Simulation summary

Calculations on C16H13N3O5S in P-1 with r²SCAN+rVV10 yield a field gradient Vzz (S) of -0.86 ×10²¹ V/m², a field gradient's asymmetry (S) of 0.83, a quadrupole coupling size (S) of 1.45 MHz and a highest NQR line (S) of 0.805 MHz.
With r²SCAN+U, we obtain for thortveitite-type Mn2P2O7 in C2/m a field gradient Vzz (Mn) of 4.51 ×10²¹ V/m², a field gradient's asymmetry (Mn) of 0.13, a quadrupole coupling size (Mn) of 36.0 MHz, a highest NQR line (Mn) of 10.8 MHz, a field gradient Vzz (P) of 6.59 ×10²¹ V/m² and a field gradient's asymmetry (P) of 0.06.
With r²SCAN+rVV10, we obtain for In2SiTe in I-42d a field gradient Vzz (Te) of -2.65 ×10²¹ V/m² and a field gradient's asymmetry (Te) of 0.00.
Calculations on Co₄Ba₃Si₁₆ in I4/mmm with DFT (r2SCAN) yield a field gradient Vzz (Co) of -0.97 ×10²¹ V/m², a field gradient's asymmetry (Co) of 0.30, a quadrupole coupling size (Co) of 9.88 MHz and a highest NQR line (Co) of 2.10 MHz.